Simulation summary

ωB97X-D3(BJ) gives the vapor-phase conversion of Pt(CH2CHCH2)2 and GeH4 into PtH(CH2CHCH2) and GeH3CH2CHCH2 by exchange of ligands a first reactant's reacting Pt–C bond length of 2.11 Å, a MBO of the reacting Pt–C bond in reactant 1 of 1.77, a Hirshfeld stockholder charge of the first reactant's platinum atom of 0.27 e, a second reactant's reacting Ge–H bond length of 1.53 Å, a Mayer bond order of the second reactant's reacting germanium–hydrogen bond of 0.96 and a net atomic charge of Ge in the second reactant from Hirshfeld analysis of 0.24 e.
ωB97X-D3(BJ) predicts that the initial complex of Pt(CH2CHCH2)2 with BH3 on the gas-phase ligand-exchange pathway to PtH(CH2CHCH2) + BH2CH2CHCH2 (in the singlet electronic state) has a Pt–C separation for the bond that undergoes scission in the reaction of 2.13 Å, a Mayer bond order of the reaction's scissile Pt–C bond of 1.75, a B–H separation for the bond that undergoes scission in the reaction of 1.21 Å, a Mayer bond order of the reaction's scissile B–H bond of 0.99, a distance between the Pt and H atoms that become bonded in the reaction of 2.64 Å and a Mayer bond order (MBO) of the Pt–H bond created during the reaction of 0.00.
ωB97X-D3(BJ) predicts that the gas-phase reaction Pt(CH3)2(CO)2 + HI → Pt(CH3)I(CO)2 + CH4 has a first reactant's reacting Pt–C bond length of 2.09 Å, a MBO of the reacting Pt–C bond in reactant 1 of 0.88, a Hirshfeld stockholder charge of the first reactant's platinum atom of 0.27 e, a second reactant's reacting H–I bond length of 1.61 Å and a Mayer bond order of the second reactant's reacting hydrogen–iodine bond of 0.99.